Calculated properties

According to DFT-HSE06, the P$_{\mathrm{N}}$-V$_{\mathrm{N}}$ associate in hexagonal GaN (charge 0, spin 1/2, about Cs symmetry, nucleus: Ga with 3 N at 1.94 to 1.99 Å, with the most spin, mean of 2 alike) (remark: the isotropic part lacks core polarization) has a principal ⁶⁹Ga hyperfine value (smallest in size) of 705 MHz, a principal ⁶⁹Ga hyperfine value (middle in size) of 708 MHz and a principal ⁶⁹Ga hyperfine value (largest in size) of 816 MHz.
According to ωB97M-V//ωB97X-D3(BJ), the reaction ClNO$_2$(g) → NO$_2$(g) + Cl(g) (remark: not checked against measurements) has a bond dissociation energy at 0 K of 1.46 eV.
According to DFT-r2SCAN, Ce-substituted Pca2₁ ZrO$_2$, 6.25% of cation sites (biaxially strained (-1%) (111) film, one Zr$_{30}$Ce$_2$O$_{64}$ special quasi-random supercell, monodomain state, direction 1 the long axis and direction 3 the polar axis, with P measured from fluorite) (remark: not checked against measurements) has an elastic constant C44 of 84 GPa, an elastic constant C55 of 83 GPa and an elastic constant C66 of 119 GPa.
At the HSE06 on r2SCAN geometries level, an O atom (bonded to 3 In and 1 Zn; to 2 In and 1 Zn without the defect; 3.86 Å from the defect) at an O vacancy holding one H (charge +1; as H on metal; the missing O was bonded to 3 In and 1 Zn; nearest metals Zn at 1.9 Å, In at 2.1 Å, In at 2.2 Å, In at 2.4 Å and In at 3.6 Å) in amorphous multicomponent oxide with In, Ga and Zn cations in a mole ratio of 4:1:1 (remark: such values missed their lab check; a learned potential made the glass) shows a quadrupole coupling C_Q of ¹⁷O of -1.85 MHz.
At the harmonic transition-state theory on optB88-vdW//rev-vdW-DF2 level, the reaction Ni(acac)* → Ni* + acac* on Si-terminated NiSi2(111) (acac: acetylacetonate) (remark: the same calculation in rev-vdW-DF2 missed its lab check on barriers; the barrier may be far too high, as the path may not begin at the reactant's lowest pose; an earlier saddle may be higher) shows a log10 of the forward rate constant in s⁻¹ (200 °C) of 6.5, a log10 of the forward rate constant in s⁻¹ (300 °C) of 7.9, a log10 of the forward rate constant in s⁻¹ (400 °C) of 8.8 and a log10 of the backward rate constant in s⁻¹ (300 °C, per site at unit coverages) of 8.1.
At the r2SCAN+rVV10 level, SiMe3Cl adsorbed on hydroxylated wurtzite ZnO(0001), with 5.6 bridging OH per nm² (coverage 0.92 per nm², reacted: split into SiC3H9 (on O) and Cl (on Zn), 1 Si-Cl bond opened) (remark: not checked against measurements; the slab has an unscreened polarization field; other products may be lower) shows a reactive adsorption energy from the gas (negative if exothermic) of -2.84 eV.
At the DFT-HSE06 level, the point defect Na$_{\mathrm{Si}}$ in 3C-SiC (using elemental reference phases for the atomic chemical potentials) (remark: not checked against measurements) shows a formation energy with Fermi level in mid gap of 7.61 eV, a most stable charge with Fermi level in mid gap of 0.00 e, a formation energy with Fermi level at valence band top (charge 0) of 7.61 eV, a formation energy with Fermi level at valence band top (charge -1) of 9.25 eV and a formation energy with Fermi level at valence band top (charge -2) of 11.18 eV.
At the CCSD(T)//ωB97X-D3(BJ) level, the gas-phase ion-pair formation e⁻ + SiH3(NEt2) → SiH2(NEt2)⁺ + H⁻ + e⁻ (remark: not checked against measurements) shows a thermochemical threshold energy at 0 K of 9.14 eV.
At the r2SCAN+rVV10//rev-vdW-DF2 level, the reaction MoF6* + SiH3* → MoF5* + SiH3F* on Mo(111) (remark: this method puts whole depositions too far uphill) shows a reaction energy (each species adsorbed separately) of -0.78 eV.
At the r2SCAN+rVV10 level, the reaction C3H9OSi* + H2O → C3H10OSi + OH* at a full inhibitor layer of (dimethylamino)trimethylsilane (bound by SiMe3(NMe2) + H* → SiC3H9* + C2H7N; 3.9 per nm²) on OH-terminated amorphous Ta$_2$O$_5$ (4.7 OH nm⁻²) (supercell area of 1.27 nm²) (remark: one patch of a glass that a learned potential made; the slab has a lower form) shows a H-O distance at the transition state (a bond that the reaction forms) of 1.13 Å, a O-Ta distance at the transition state (a bond that the reaction forms) of 2.08 Å, a O-H distance at the transition state (a bond that the reaction breaks) of 1.29 Å, a O-Ta distance at the transition state (a bond that the reaction breaks) of 2.16 Å, a lower bound on the transition state's imaginary frequency of 541 cm-1 and a zero-point correction to the transition-state energy (relative to the separated reactants) of -0.02 eV.
At the LAK on r2SCAN geometries level, a Ga atom (neighbours O at 1.78, 1.78 and 1.86 Å; nearest metal Zn at 3.03 Å; 1.82 Å from the defect) with the most spin in its sphere at an O vacancy (charge +1; the missing O was bonded to 1 Ga and 3 Zn; nearest metals Ga at 1.8 Å, Zn at 1.9 Å, Zn at 2.1 Å, Zn at 2.6 Å and Zn at 3.3 Å) in amorphous multicomponent oxide with In, Ga and Zn cations in a mole ratio of 1:3:6 (remark: a learned potential made the glass; this form is never the stable one in HSE06) shows a net s spin on the atom (in its PAW sphere) of 0.029 electrons, a net p spin on the atom (in its PAW sphere) of 0.052 electrons and a net d spin on the atom (in its PAW sphere) of 0.016 electrons.
At the HISS level, a Ge dangling bond (backed by two Ge and one O) near the interface of Al2O3 on Ge(001) (0.3 Å into the Ge from interface 2, the lower (001) face of Ge against Al2O3, total charge +1, reaction: Ge-H + H on an anion → bare Ge + H2) (remark: one path at one site in one model; the atom ends bonded to another, not bare; not checked against measurements) shows an energy of the final state relative to the neutral dangling bond alone, H2 in the gas and a hole at the valence edge of Ge of -0.08 eV.
According to DFT-HSE06, wurtzite AlN with Zn on 6.25% of the cation sites and compensating vacancies on 2.08% of the N sites (stress-free, one quasi-random Al45Zn3N47 cell, single domain) (remark: not checked against measurements) has a piezoelectric constant e33 of 1.56 C/m², a piezoelectric constant e31 of -0.55 C/m², a piezoelectric constant e15 of -0.32 C/m² and a piezoelectric constant e31,f of a clamped film of -1.03 C/m².
According to scalar-relativistic MP2, the F + Mn system (two neutral atoms in free space) (lowest state found, referenced to the free atoms) (remark: not checked against measurements) has an interaction energy (0.4 Å apart) of 932.6 eV, an interaction energy (0.45 Å apart) of 652.3 eV, an interaction energy (0.5 Å apart) of 459.6 eV, an interaction energy (0.6 Å apart) of 238.9 eV, an interaction energy (0.7 Å apart) of 133.0 eV and an interaction energy (0.8 Å apart) of 78.81 eV.
According to RPBE ΔSCF on r2SCAN+rVV10 geometries, a Si atom (bonded to H, and to 2 Si and 2 Ti of the surface) of intact adsorbed Si2H6 on bare (001) surface of C54-TiSi$_2$ (adsorbed at a surface density of 0.64 × 10¹⁴ per cm²) (remark: not checked against measurements; the thin slab distorts; the surface is metastable, as it has a lower form; partly dissociated, with a bond stretched by over 18%; at best metastable, as a reacted form is lower) has a core-level Si 2p3/2 binding-energy shift (relative to Si bonded to 3 H and Si in gaseous Si2H6, after adding the adsorbate-free surface's work function) of -3.07 eV.
At the DFT-r2SCAN level, a Zn atom (with a share of the trapped electrons; neighbours O at 2.01, 2.15 and 2.22 Å; nearest metal Ga at 2.45 Å; 1.81 Å from the defect) at an O vacancy (charge 0; the missing O was bonded to 1 In, 1 Ga and 2 Zn; nearest metals Zn at 1.8 Å, Ga at 2.1 Å, In at 2.5 Å, Zn at 2.6 Å and Zn at 2.9 Å) in amorphous multicomponent oxide with In, Ga and Zn cations in a mole ratio of 1:1:2 (remark: a learned potential made the glass) shows a gain of s electrons in the atom's sphere (relative to the same atom without the defect) of 0.11.
According to DFT-r2SCAN, an O atom (bonded to 1 Ga and 2 Zn at 1.81 to 2.02 Å) in a-InGaZnO$_4$ obtained at a quenching rate of 270 K ps⁻¹ (melt-quench model no. 5, without defects) (remark: such values missed their lab check; a learned potential made the glass) has a quadrupole coupling C_Q of ¹⁷O of 4.34 MHz and a field-gradient asymmetry η of 0.62.
According to RPBE//rev-vdW-DF2, Al(N(CH3)2)2(EtCp) adsorbed on Al/Ir-terminated IrAl(110) (remark: the same calculation in rev-vdW-DF2 missed its lab check) has an adsorption energy (negative if bound) of -1.00 eV and a formation energy (against Al(s), CH4(g), NH3(g) and H2(g)) of 11.48 eV.
According to DFT-HSE06, Gd on Ge's site in Ge-I has a distance from the Gd atom to its nearest neighbour, Ge (charge +1) of 2.73 Å, a displacement of the Gd atom from the lattice site (charge +1) of 1.19 Å, a distance from the Gd atom to its nearest neighbour, Ge (charge 0) of 2.75 Å, a displacement of the Gd atom from the lattice site (charge 0) of 1.13 Å, a distance from the Gd atom to its nearest neighbour, Ge (charge -1) of 2.79 Å and a displacement of the Gd atom from the lattice site (charge -1) of 1.16 Å.
According to HSE06 + Boltzmann transport with a constant relaxation time, Pt$_2$LaGe$_2$ (P4/nmm) (cell and coordinates from the r²SCAN meta-GGA) (remark: the same calculation in r2SCAN missed its lab check on Hall coefficients for a constant mean free path; so anisotropic that a polycrystal's value can lie far from the mean) has an ordinary weak-field Hall coefficient at 295 K (negative if electron-like) (field along a) of 3.81 ×10⁻¹⁰ m³/C, an ordinary weak-field Hall coefficient at 295 K (negative if electron-like) (field along c) of -1.09 ×10⁻¹⁰ m³/C and an ordinary weak-field Hall coefficient at 295 K (negative if electron-like) (averaged over directions) of 2.18 ×10⁻¹⁰ m³/C.
According to r2SCAN+rVV10, tetragonal P42/nmc Hf$_{0.5}$Zr$_{0.5}$O$_2$ with Be substituting 3.12% of the cation sites and charge-compensating vacancies on 1.56% of the O sites (film constrained in plane to the (001) net of the polar phase, biaxially strained by +2%, own lowest-energy orientation, alloy modeled by one Zr$_{16}$Hf$_{15}$BeO$_{63}$ SQS) (remark: the tetragonal cell is distorted, and is tetragonal only on average) has a volume per cation site of 34.51 Å³ and a mean in-plane stress (positive if tensile) of 6.5 GPa.
At the harmonic transition-state theory on RPBE//rev-vdW-DF2 level, the reaction CHNH2* → CNH2* + H* on Si/Ti-terminated Ti5Si3(0001) (remark: the program warned about an electronic state; its magnetic state may differ from rev-vdW-DF2's) shows a log10 of the forward rate constant in s⁻¹ (200 °C) of 5.9, a log10 of the forward rate constant in s⁻¹ (300 °C) of 7.2 and a log10 of the forward rate constant in s⁻¹ (400 °C) of 8.1.
According to r2SCAN+rVV10, wurtzite Al0.75Sc0.25N with La on 16.7% of the cation sites ((0001) film at -2% biaxial strain, one quasi-random Al28Sc12La8N48 cell) has a mean Bader charge of Al of 2.48 e, a mean Bader charge of La of 1.79 e, a mean Bader charge of Sc of 1.87 e and a mean Bader charge of N of -2.21 e.
According to BEEF-vdW on rescaled rev-vdW-DF2 geometries, interstitial H in the subsurface of Si-terminated CoSi$_2$(111) (hydrogen overlayer of 10.1 atoms/nm² (5 per cell), most loosely bound atom at its most stable interstitial site 2.58–5.16 Å deep, others left adsorbed) (remark: the same calculation in rev-vdW-DF2 missed its lab check on pure metals; the thin clean slab is slightly more stable with its upper planes slid) has an energy relative to H on the surface of 1.33 eV.
At the DFT-PBEsol level, the polar Pca2₁ phase of ZrO$_2$ with 3.12 cat.% Al and F on 1.56% of anion sites (cell and ions relaxed to zero stress, single Zr$_{31}$AlO$_{63}$F SQS cell, single-domain state, 1 along the long axis, 3 along P measured from the fluorite phase) (remark: not checked against measurements) shows a piezoelectric constant d33 of -2.3 pm/V, a piezoelectric constant d31 of -3.3 pm/V, a piezoelectric constant d32 of -3.0 pm/V, a piezoelectric constant d15 of -4.1 pm/V, a piezoelectric constant d24 of 9.6 pm/V and a piezoelectric constant d33,f of a clamped film (along c) of -4.28 pm/V.
According to r2SCAN+rVV10, the removal of one surface atom as HfCl4(g) on initially clean monoclinic HfO$_2$($\bar{1}$11) with 5.3 O per nm² each replaced by 2 Cl (cell area 1.31 nm²) (remark: not checked against measurements; a rebuilt layer, which a real surface needn't reach; an upper bound) has a removal energy (at the easiest site found, with any ligands taken from the surface) of 1.32 eV.
At the transition-state theory on PBEsol with r2SCAN+rVV10's prefactor level, a single Ir adatom at a B step (with a triangular microfacet), with Ti in every second site of its edge, of Ir(111) (remark: the same calculation in r2SCAN+rVV10 missed its lab check on barriers; the adatom is metastable, as it's lower once it enters or rearranges the surface; the added element's arrangement is assumed) shows a rate per path of hopping on the terrace (25 °C) of 220000 s⁻¹, a rate per path of hopping on the terrace (100 °C) of 5.9e+06 s⁻¹, a rate per path of hopping on the terrace (250 °C) of 2.4e+08 s⁻¹ and a rate per path of hopping on the terrace (400 °C) of 1.9e+09 s⁻¹.
According to DFT-r2SCAN, silver incorporated on the aluminum sublattice at the Σ5 (310) symmetric tilt grain boundary about [001] in CsCl-type RuAl (1.18 solutes per nm² of boundary) (remark: not checked against measurements) has a segregation energy from the same sort of site in bulk RuAl (negative if bound) (most stable site) of -1.67 eV.
At the PBE0-D3(BJ) level, the gas-phase reaction TeHI → Te + HI (remark: not checked against measurements; the products need a change of spin) shows an activation enthalpy at 298 K (one step) of 160.4 kJ/mol and an activation entropy at 298 K and 1 bar (one step) of 7 J/(mol K).
At the DFT-r2SCAN level, the Σ11 (113)[1-10] symmetric tilt grain boundary in rock-salt TiN shows a shortest N-N distance of 2.84 Å, a shortest N-Ti distance of 1.88 Å and a shortest Ti-Ti distance of 2.81 Å.
According to r2SCAN+rVV10, Pca2₁ ZrO$_2$ with La on 12.5% and Nb on 12.5% of the cation sites (no applied stress, one quasirandom Zr$_{24}$La$_4$Nb$_4$O$_{64}$ supercell, single-domain homogeneous reversal by way of the T phase (P4_2/nmc)) (remark: the polar phase is strongly distorted) has a mean travel of the anions relative to the cations of 0.419 Å and an effective charge of an anion over its travel of -2.00 e.
According to LAK on r2SCAN geometries, an O atom (bonded to 2 In and 2 Zn at 1.94 to 2.20 Å) in amorphous In-Zn oxide (In:Zn = 1:2) (defect-free, quenched sample 2) (remark: such values missed their lab check; a learned potential made the glass; the sign means little, as η is near 1) has a quadrupole coupling C_Q of ¹⁷O of -1.22 MHz.